At the PBEsol on HSE06 geometries level, Li on Ga's site next to interstitial H in wurtzite GaN [P63mc] (charge +1, spin 1, about Cs symmetry, nucleus: Ga with 4 N at 1.93 to 1.95 Å, 1.95 Å from the atom with the most spin, mean of 2 alike, the lower in isotropic coupling's size of 2 such) shows a CQ(⁶⁹Ga) of 8.39 MHz and a net spin within the atom's Voronoi cell of 0.000 electrons.
According to PBEsol on HSE06 geometries, a Li-on-Ga substitution next to a N-on-O substitution (Li_Ga–N_O) in beta-Ga2O3 (charge +2, spin 1/2, on the Ga site with 4 O at a mean 1.84 Å and the O site with 3 Ga at a mean 1.87 Å, about C1 symmetry, nucleus: Ga with 3 O at 1.80 to 1.86 Å and 1 N at 2.06 Å, 2.06 Å from the atom with the most spin) has a CQ(⁶⁹Ga) of 61.7 MHz and a net spin within the atom's Voronoi cell of 0.011 electrons.